Calculated properties

an individual tantalum atom adsorbed on the (111) surface of aluminum under an equibiaxial compressive strain of 3% was studied in DFT (PBEsol) (remark: the same calculation in r2SCAN+rVV10 missed its lab check on metal adatoms; the adatom is metastable, as it's lower once it enters or rearranges the surface), where its adsorption energy from the free atom (negative if bound) equals -5.625 eV.
An O atom (bonded to 1 In and 3 Zn; 3.43 Å from the defect) at an O vacancy with one H 2.4 Å away (charge -1; as H on metal; the missing O was bonded to 2 In and 2 Zn; the metals nearest to the vacant site are In at 1.8 Å, Zn at 2.2 Å, In at 2.4 Å, Zn at 2.4 Å and Zn at 3.5 Å) in amorphous In-Zn oxide (In:Zn = 1:2) was studied in HSE06 on r2SCAN geometries (remark: such values missed their lab check; a learned potential made the glass; it may ionize in a larger cell; metals trap two of the electrons, and in HSE06 such forms are almost never as stable as charge +1), where its quadrupole coupling C_Q of ¹⁷O equals 1.99 MHz.
Within r2SCAN molecular dynamics, one impact of a neutral 50 eV Ar atom on clean Si₀.₅Ge₀.₅(100)-p(2×2) surface with buckled dimers (perpendicular impact on a slab at 0 K, lateral offsets of 0.80 Å from an uppermost Ge and 1.81 Å from Ge lying 1.5 Å below the top, depth positive below the highest host atom) (remark: one trajectory, not a mean) is found to have a kinetic energy of the projectile (at 0.8 fs) of 49.99 eV, a kinetic energy of the projectile (at 5 fs) of 49.86 eV, a kinetic energy of the projectile (at 9.2 fs) of 49.13 eV, a kinetic energy of the projectile (at 13.5 fs) of 46.07 eV, a kinetic energy of the projectile (at 18 fs) of 33.09 eV and a kinetic energy of the projectile (at 20.2 fs) of 22.53 eV.
A hydrogen–aluminum defect pair (Hᵢ–Al_Zr) in HZO (Pc) (spin magnetic moments of 1 and 0 μB in charge states -1 and -2, respectively, metastable in charge state -1) was studied in HISS (remark: one charge is never the lowest (negative U)), where its mass-weighted displacement ΔQ between the charge states (-1/-2) equals 4.93 amu^½ Å and its largest displacement of an atom between the charge states (-1/-2) equals 0.54 Å.